clean C54-TiSi2(001) slab, C atom (bonded to 3 H and Si; one of 4 alike) of intact adsorbed SiMe3(NHSiMe3), surface concentration Γ = 0.64 nm⁻² by PBEsol ΔSCF on r²SCAN+rVV10 geometries (remark: not checked against measurements; the thin slab distorts; the surface is metastable, as it has a lower form; a bond of the surface opens; the hole is probably overscreened in this small cell) => core-level C 1s binding-energy shift (relative to C bonded to 3 H and Si in gaseous SiMe3(NHSiMe3), after adding the adsorbate-free surface's work function) -0.87 eV
hydroxylated (-111) facet of m-HfO2 bearing 2.3 terminal and 2.3 bridging OH groups plus 2.3 adsorbed H2O per nm², C atom (bonded to H, N and C; one of 2 alike) of intact adsorbed pyridine, surface concentration Γ = 0.76 nm⁻² by PBEsol ΔSCF on r²SCAN+rVV10 geometries (remark: not checked against measurements) => C 1s XPS binding-energy shift relative to C bonded to H, N and C in gaseous C5H5N -0.37 eV